{"compound": "B4As3Sb", "space_group": "Cm", "system": "(001) in-plane biaxial strain of -3%", "method": "PBEsol", "remark": "without LO-TO splitting", "maximum zone-center phonon frequency (no LO-TO splitting) [cm^-1]": 743}
{"compound": "ordered TlGaSe1.5Te0.5", "space_group": "P3m1", "method": "SevenNet-0+D3(BJ) (machine-learned potential)", "remark": "without LO-TO splitting", "maximum zone-center phonon frequency (no LO-TO splitting) [cm^-1]": 211}
{"compound": "HfNbN2", "space_group": "P-6m2", "method": "PET-OMAD-S (machine-learned potential)", "remark": "without LO-TO splitting", "maximum zone-center phonon frequency (no LO-TO splitting) [cm^-1]": 621}
{"compound": "Pb5HgSe5Te", "space_group": "P3m1", "method": "PET-OMat-S (machine-learned potential)", "remark": "without LO-TO splitting", "maximum zone-center phonon frequency (no LO-TO splitting) [cm^-1]": 142}
{"compound": "SnSiO4", "space_group": "Cmmm", "system": "-1% biaxial strain in the (001) plane", "method": "PBEsol", "remark": "without LO-TO splitting", "maximum zone-center phonon frequency (no LO-TO splitting) [cm^-1]": 848}
{"compound": "Cd3Sc2O6", "space_group": "R3m", "method": "SevenNet-0 (machine-learned potential)", "remark": "without LO-TO splitting", "maximum zone-center phonon frequency (no LO-TO splitting) [cm^-1]": 527}
{"compound": "indium suboxide (In2O)", "space_group": "Pn-3m", "method": "vdW-DF-cx", "remark": "without LO-TO splitting", "maximum zone-center phonon frequency (no LO-TO splitting) [cm^-1]": 296}
{"compound": "NbMo7N8", "space_group": "P3m1", "method": "MACE-MPA-0 (machine-learned potential)", "remark": "without LO-TO splitting", "maximum zone-center phonon frequency (no LO-TO splitting) [cm^-1]": 636}
{"compound": "Cs2TaNbO6", "space_group": "P4/mmm", "method": "r2SCAN", "remark": "without LO-TO splitting", "maximum zone-center phonon frequency (no LO-TO splitting) [cm^-1]": 660}
{"compound": "Ni4Ti3Al", "space_group": "Im-3m", "method": "EAM (force field)", "remark": "without LO-TO splitting", "maximum zone-center phonon frequency (no LO-TO splitting) [cm^-1]": 310}
{"compound": "Pb2SrIrO6 (lead strontium iridium oxide)", "space_group": "Fm-3m", "method": "MACE-MPA-0 (machine-learned potential)", "remark": "without LO-TO splitting", "maximum zone-center phonon frequency (no LO-TO splitting) [cm^-1]": 754}
{"compound": "ordered ZnSe0.5Te0.5", "space_group": "P3m1", "method": "r2SCAN", "remark": "without LO-TO splitting", "maximum zone-center phonon frequency (no LO-TO splitting) [cm^-1]": 209}